[vdW-DF-cx] Ga₄Ir₂Sc in R-3m, (0001)-oriented surface, film thickness 13.8 Å (remark: doubtful: it includes the strain energy of another functional's geometry): surface energy per unit area = 1.6 J/m²
[DFT-r2SCAN] GaAlAsSb in Pmm2, (010) surface, 14.6 Å film: surface energy per unit area = 0.7 J/m²
[optB88-vdW] iridium monosilicide in P2₁/c, (010)-oriented surface, film thickness 20.5 Å (remark: doubtful: it includes the strain energy of another functional's geometry): surface energy per unit area = 2.1 J/m²
[MACE-MPA-0 (machine-learned potential)] Cu₅ScY₄ in P4/mmm, (110)-oriented surface, film thickness 9.6 Å: surface energy per unit area = 0.9 J/m²
[DFT-HSE06] V2Mo3Cr4 in P-3m1, (10-10) surface, 10.9 Å film (remark: doubtful: it includes the strain energy of another functional's geometry): surface energy per unit area = 3.5 J/m²
[SCAN] KCO₂H in Cmcm, (100)-oriented surface, film thickness 5.8 Å (remark: doubtful: it includes the strain energy of another functional's geometry): surface energy per unit area = 0.3 J/m²
[DFT-r2SCAN] Pd₇Si₂Y in I4/mmm, (100)-oriented surface, film thickness 4.0 Å: surface energy per unit area = 1.6 J/m²
[DFT-PBEsol] GeRu₂Ta in I4/mmm, (100)-oriented surface, film thickness 8.3 Å: surface energy per unit area = 2.5 J/m²
[DFT-r2SCAN] LaNiPdSb₂ in P4/nmm, (100)-oriented surface, film thickness 9.1 Å: surface energy per unit area = 0.9 J/m²
[DFT-PBEsol] BBaPRu₂ in I4mm, (100)-oriented surface, film thickness 4.0 Å: surface energy per unit area = 1.8 J/m²
[TM] AgAl₃ in P4/nmm, (100)-oriented surface, film thickness 5.7 Å (remark: doubtful: it includes the strain energy of another functional's geometry): surface energy per unit area = 1.1 J/m²
[DFT-r2SCAN] AuCa₂Ga in Fm-3m, (110)-oriented surface, film thickness 10.2 Å: surface energy per unit area = 0.7 J/m²
[vdW-DF3-opt2] AsSc₄Te₃ in I4/mmm, (100)-oriented surface, film thickness 14.2 Å (remark: doubtful: it includes the strain energy of another functional's geometry): surface energy per unit area = 0.6 J/m²
[PET-OMat-S (machine-learned potential)] AgAlCu₂ in Pmmn, (100)-oriented surface, film thickness 8.6 Å: surface energy per unit area = 1.2 J/m²
[PET-OMAD-S (machine-learned potential)] Al₂As₂GaP in Immm, (001)-oriented surface, film thickness 22.7 Å: surface energy per unit area = 0.8 J/m²
[DFT-HSE06] AgBr₆Cs₂Cu in I4/mmm, (100)-oriented surface, film thickness 3.7 Å: surface energy per unit area = 0.1 J/m²
[DFT-r2SCAN] Co3PdNi2 in P4/mmm, (110) surface, 3.5 Å film: surface energy per unit area = 2.1 J/m²
[HSEsol] Ba₄LaO₅ in I4, (100)-oriented surface, film thickness 17.1 Å (remark: doubtful: it includes the strain energy of another functional's geometry): surface energy per unit area = 0.6 J/m²
[EAM (force field)] 4H hexagonal metallic silver, (11-20)-oriented surface, film thickness 7.2 Å: surface energy per unit area = 1.1 J/m² [measured: Ag (Fm-3m): mean surface energy 1.14 J/m² (crystal-vapor)]
[DFT-r2SCAN] YTi2Co3 in P4/mmm, (110) surface, 4.2 Å film: surface energy per unit area = 1.6 J/m²
[DFT-r2SCAN] ordered PbS₀.₂₅Se₀.₅Te₀.₂₅ in P4/mmm, (110)-oriented surface, film thickness 9.2 Å: surface energy per unit area = 0.2 J/m²
[DFT-PBEsol] CsSe₂V in C2/c, (001)-oriented surface, film thickness 8.0 Å: surface energy per unit area = 0.6 J/m²
[HSE12s] Ir₄RuY₅ in P4/mmm, (110)-oriented surface, film thickness 7.2 Å (remark: doubtful: it includes the strain energy of another functional's geometry): surface energy per unit area = 1.6 J/m²
[r2SCAN+rVV10+SOC] beta-silver gallate, (010)-oriented surface, film thickness 14.2 Å (remark: doubtful: it includes the strain energy of another functional's geometry): surface energy per unit area = 1.4 J/m²